{"formula": "Pd3Pt3GeSi2", "sg": "P-6", "xc": "MACE-MPA-0 (machine-learned potential)", "c44 [GPa]": 58.37, "νH": 0.386, "longitudinal sound speed in the polycrystalline material [km s⁻¹]": 4.394, "polycrystalline transverse sound velocity [km s⁻¹]": 1.892, "ΘD (elastic) [K]": 257.8}
{"formula": "NaBaTiBiO6", "sg": "F-43m", "case": "at 6 GPa", "xc": "PBE", "theoretical energy band gap [eV]": 1.0}